Computed values

Within HSE06, ordered RbAgSe0.5Te0.5 (P-6m2) is found to have a softest optical mode frequency at q = 0 (negative if unstable) of 36.77 1/cm.